DFT results

hybrid DFT (HSE06) predicts that PdSeCl [C2/m] has a computed band gap of 1.39 eV.